DFT results

Compound	Space group	System	Functional	Result
CaCuZn4	P-6m2	element: Zn	r²SCAN, harmonic	single-axis r.m.s. atomic displacement √⟨u²⟩ of Zn at T = 298 K (r2SCAN meta-GGA) 0.101 Å
Cs4Ba3Bi(CO3)4SeF3	Pmm2	-	rev-vdW-DF2	formation energy per atom -2.2 eV atom⁻¹
MgGe3Se4	R3	-	B3LYP	magnetization M 0.0 μB per atom
Y3GeSe2	Immm	spin-orbit: if heavy	r²SCAN	r2SCAN resistivity of a square wire of width 8 nm at room temperature, including any spin-orbit correction 33.0 micro-ohm cm